Simulation summary

* YRh₃P (#107): r²SCAN+SOC electronic density of states near the Fermi level (within about 0.2 eV) 0.485 states/eV per atom
* Mg₂Pt₅As₂ (#123): PET-OMat-S (machine-learned potential) V/N 17.2 Å3/atom
* Rh2PtAl (I-4m2), Ge substituting for Al, 1 in 8: DFT (r2SCAN) substitutional energy 1.43 eV
* RaMoF6 (R-3m), S substituting for F, 1 in 18: r²SCAN0 (remark: doubtful: the cells may differ in a second way, such as a distortion that only some of them made, so their differences needn't come from the stated change) calculated max. energy gap near E_F 3.300 eV, calculated energy of the lowest unoccupied state relative to the highest occupied state 3.300 eV
* PdTe (#160), neutral V_Pd, 30 atoms/cell: hybrid DFT (HSE06) electronic density of states near the Fermi level (within about 0.4 eV) 0.367 states/eV per atom
* Ru₂CoNiAl₄ (#123), Mn_Ru (site 1 of 2), 1 out of 8: MACE-MPA-0 (machine-learned potential) substitutional energy 1.16 eV
* Sc₈Ge₃BiTe₄ (#166), neutral V_Te (site 2 of 2), 32-atom cell, chemical potentials of the pure elements: DFT (r2SCAN) formation energy E_f 4.01 eV
* La₅YSb₆ (010) (#12), 13.6 Å thick: PET-OMAD-S (machine-learned potential) surface energy 0.76 J m⁻²
* Nb₂WMo₂S₁₀ (#8), 2D sheet, 2 layers thick: HSEsol work function Φ 6.21 eV
* CaTi2O4-type MgAl₂O₄, Sb_Al, 1 out of 12: DFT (r2SCAN) substitutional energy 8.55 eV
* CoPd2Ni (R3m), (11-20) surface, 6.6 Å film: DFT (PBEsol) average distance from each atom to its closest neighbor 2.442 Å, film thickness t from the outermost nuclear positions 5.414 Å, min. internuclear distance 2.316 Å
* BeAg2SiTe4 (I-4): hybrid DFT (HSE06) median optical transition energy 4.997 eV